| Compound | Case | Theory | Remark | E<sub>form</sub> [eV] |
|---|---|---|---|---|
| weberite CrF<sub>7</sub>Na<sub>2</sub>Ni | neutral nickel-on-chromium antisite defect, 44-atom cell, from the pure elements | optPBE-vdW | not the ground state; doubtful: it includes the strain energy of another functional's geometry | 3.90 |